{"formula": "Cd5S3Te2", "sg": "#44", "xc": "hybrid DFT (HSE06)", "volume [Å3/atom]": 29.1}
{"formula": "TiIrNi2Ge2", "sg": "#99", "xc": "DFT-PBEsol", "volume [Å3/atom]": 13.3}